Computed values

Task: estimate the ωB97X-D3(BJ) result for gaseous Ti(OH)3⁺ (singlet, cation of: trihydroxotitanium).
Answer: q$_{Hirshfeld}$(Ti) 1.08 e and Hirshfeld q(OH) per ligand -0.03 e

Task: estimate the ωB97X-D3(BJ) result for gaseous TiCl(OMe)2⁻ (triplet, anion of: chlorodimethoxotitanium) (remark: a ground state's spin is unsure).
Answer: q$_{Hirshfeld}$(Ti) 0.21 e, q$_{Hirshfeld}$(Cl) -0.46 e, net Hirshfeld charge per methoxo group -0.37 e, Hirshfeld spin population on the Ti atom 1.85, Hirshfeld spin population on the Cl atom 0.07 and spin population on each methoxido ligand from Hirshfeld analysis 0.04